r2SCAN+rVV10 predicts that Ba₃Pb₂S₇ (P2₁/c, monoclinic) has a ρ of 4.95 g/cm^3, an energy above the lowest-energy combination of other phases of 139 meV/atom and an E_coh per atom of 4.21 eV atom⁻¹.
In the lab, Cu2SiS3 (Cc) shows a density of 3.63 g/cm³ (low-temperature). r2SCAN meta-GGA gives monoclinic Cu₂SiS₃ a ρ of 3.99 g/cm^3, an energy above the lowest-energy combination of other phases of 6 meV/atom and an E_coh per atom of 4.10 eV atom⁻¹.